First-principles data

compound, case, method, remark, "solute binding energy relative to a substitutional site in bulk WSi2, negative if bound [eV]"
Ru substitution for Si at the (114)[1-10] symmetric tilt GB in C11b-type WSi2, "substituting for Si 0.2 Å from the boundary plane, one solute atom per 0.82 nm²", r2SCAN, not checked against measurements, -3.67